Simulation summary

With MS-B86bl, we obtain for TiHfZrTaSe8 [Cm] (remark: doubtful: it includes the strain energy of another functional's geometry) a mixing enthalpy with respect to C2/m TiHf₂TaSe₈ and C2/m TiZr₂TaSe₈ of -0.200 meV atom⁻¹.